{"compound": "OH-terminated α-cristobalite SiO2(101) bearing 4.9 single Si–OH groups per square nanometer", "system": "C atom (in C4H11N2Sb; bonded to 3 H and N; C-N 1.45 Å) of the adsorbed product of the step O-Sb(NMe2)2* + H → O-Sb(NMe2)(NMeCH2)* + H2 (earlier: Sb(NMe2)3 binds at O-H and loses NMe2 as HNMe2), adsorbed at a surface density of 0.61 × 10¹⁴ per cm²", "method": "HSE06 ΔSCF on r2SCAN+rVV10 geometries", "remark": "not checked against measurements; the product may have lower forms; less sure, as electrons probably drifted into a level that the hole pulls down", "core-level C 1s binding-energy shift (relative to C bonded to 3 H and N in gaseous Sb(NMe2)3) [eV]": 0.90}
{"compound": "bare monoclinic HfO2(-111)", "system": "C atom (bonded to H and 3 F) of intact adsorbed CHF3, coverage 0.76 per nm²", "method": "HSE06 ΔSCF on r2SCAN+rVV10 geometries", "remark": "not checked against measurements; less sure, as electrons probably drifted into a level that the hole pulls down", "core-level C 1s binding-energy shift (relative to C bonded to H and 3 F in gaseous CHF3) [eV]": -1.07}